DFT results

formula, system, method, remark, ¹⁷O quadrupole coupling constant (C_Q) [MHz]
a-InGaZnO₄ (cooling rate 270 K/ps), "O atom (bonded to 2 Ga and 1 Zn; 2.93 Å from the defect) at interstitial H (charge +1; as a hydroxyl; nearest metals Ga at 2.5 Å, Zn at 2.5 Å, Ga at 2.7 Å, Ga at 3.4 Å and In at 3.4 Å)", LAK on r²SCAN geometries, "such values missed their lab check; a learned potential made the glass; the sign means little, as η is near 1", 3.63